At the LAK on r²SCAN geometries level, an O atom (neighbours Zn at 1.95 Å (which has 4 O), Zn at 2.04 Å (4 O), In at 2.13 Å (5 O), In at 2.38 Å (6 O); 2.61 Å from the defect) at interstitial H (charge 0; as H on metal; nearest metals Zn at 1.7 Å, In at 1.9 Å, Ga at 2.8 Å, Zn at 2.8 Å and In at 2.9 Å) in non-crystalline InGaZnO4 (remark: a learned potential made the glass; the structure isn't a minimum in HSE06; this form is never the stable one in HSE06) shows a l = 0 component of the spin population in the atom's PAW augmentation sphere of 0.002 electrons and a p spin population ρp inside the atom's PAW sphere of 0.064 electrons.